DFT results

SnAuAg2 [Cmcm] by SG4 (remark: doubtful: it includes the strain energy of another functional's geometry) -> formation energy referenced to the Cmcm phases of Au3Sn and Ag3Sn -23.76 meV atom⁻¹